## SrP6 (Fddd), pressure: 4 GPa
SOGGA results
V/N: 17.9 Å^3/atom

## Sc2Sb (P4/nmm)
OFR2 results
computed electronic band gap: 0.00 eV

## LaAlHfO5 (C2/c)
MACE-MPA-0 (machine-learned potential) results
shear modulus (VRH average): 43.49 GPa
VRH-averaged elastic modulus E: 117.4 GPa
Poisson's ratio from the Hill-averaged bulk and shear moduli: 0.350
longitudinal sound speed in the polycrystalline material: 5.356 km/s
polycrystalline transverse sound velocity: 2.576 km/s
Debye temperature derived from elastic moduli: 362.6 K

## In2Ga3Al2As7 (R3m), on the lattice of In2Ga3Al2P7
HSE06 results
computed minimum vertical band gap: 1.599 eV

## Ta3W3Mo2 (Immm)
HISS results
V/N: 16.3 Å^3/atom

## Ba3HfZr2As6 (C2/m)
SevenNet-0 (machine-learned potential) results
bulk elastic modulus: 57 GPa

## FeNi2B (Pnma), (001) biaxial strain, ε_∥ = +1.5%, ε_⊥ = 0
PBEsol+DMFT results
largest long-lived d-shell local moment in the paramagnetic state: 1.907 Bohr magnetons
maximum equal-time d-shell moment: 2.384 Bohr magnetons

## Ba2SrMoO6 (Fm-3m)
PET-OMAD-S (machine-learned potential) results
shear modulus (VRH average): 31.26 GPa
VRH-averaged elastic modulus E: 85.73 GPa
C11: 235.3 GPa
C12: 48.77 GPa
C44: 11.80 GPa
Poisson's ratio from the Hill-averaged bulk and shear moduli: 0.371